Simulation summary

HSE gives the (110) surface of WMo2Cr (space group P4/mmm) (4.3 Å film) a work function of 4.63 eV.
GGA-PBEsol predicts that a Sb-on-Cu substitution in 3R-YCuO₂ (substitution level 1/7) (remark: doubtful: the result may have an error that comes from the set-up or the analysis) has a largest spin moment on one atom of 0.215 μB.
r²SCAN predicts that Na₅RuO₄ (space group #12) has a net moment of 0.30 μB per atom.
GGA-PBEsol gives the (10-10) surface of Sc2S3 (space group R-3c) (7.4 Å film) a surface energy of 0.55 J/m².